First-principles data

When rhombohedral Ga3AlAs3Sb [No. 160] (biaxial ε_∥ = +2.4%, (0001) plane) is calculated with B3PW91, the theoretical minimum direct band gap is 0.851 eV.